## aqueous reaction Si(OH)3-NH2 + F⁻ (Si–N cleavage, SiN_x cluster model), no further explicit waters, etchant at 1 mol/L, associative path
PBE0-D3(BJ)/SMD//B3LYP-D4 results
remark: this method missed its lab check; in ωB97M-V/SMD it lies below a neighboring minimum, so is no barrier from that side; with so few waters the separated reactants lie too high, so the etchant seems too reactive
Gibbs free energy change ΔG on going from the separated reactants to the second TS (Si–N scission) at 25 °C: -17.0 kJ/mol